Calculated properties

At the transition-state theory on RPBE//r²SCAN+rVV10 level, the reaction O-WF5* + iPrOH → O-WF4(OiPr)* + HF (co-reactant's ligand exchange; following O-H* + WF6 → O-WF5* + HF; the grafted W is bonded to one O of the surface) on α-cristobalite SiO2(101) slab with 4.9 single Si–OH groups per square nanometer of surface (simulation box cross-sectional area: 1.63 nm2) (remark: r2SCAN+rVV10 missed its lab check on barriers) shows a log10 of the reaction rate per free site (s⁻¹) from the gas phase at 1 Torr and 100 °C of -14.5, a log10 of the reaction rate per free site (s⁻¹) from the gas phase at 1 Torr and 200 °C of -11.4, a log10 of the reaction rate per free site (s⁻¹) from the gas phase at 1 Torr and 300 °C of -9.4, a log10 of the reaction rate per free site (s⁻¹) from the gas phase at 1 Torr and 400 °C of -7.9, a log10(k/s⁻¹) from the adsorbed state at 100 °C of -6.4 and a log10(k/s⁻¹) from the adsorbed state at 200 °C of -2.5.

According to transition-state theory on HSE06-D3(BJ)//r²SCAN+rVV10 with a ωB97M-V cluster correction, the etch step (*Ge)2(*GeH)Ge• + CHF3(g) → (*Ge)2(*GeH)GeF + CHF2(g) (the dangling bond taking F from CHF3) on H-Ge(100) surface (2×1, 1 H on each dimer atom) (simulation box with 1.28 nm² in-plane area) (remark: r2SCAN+rVV10 missed its lab check on barriers; semilocal DFT tends to lower or remove radicals' barriers) has a log10 of the reaction rate per free site in s⁻¹ from the gas phase at 1 Torr and 25 °C of -25.5, a log10 of the reaction rate per free site in s⁻¹ from the gas phase at 1 Torr and 250 °C of -13.0, a log10 of the reaction rate per free site in s⁻¹ from the gas phase at 1 Torr and 600 °C of -6.2, a log10(k/s⁻¹) for barrier crossing from the adsorbed state at 25 °C of -17.6 and a log10(k/s⁻¹) for barrier crossing from the adsorbed state at 250 °C of -4.4.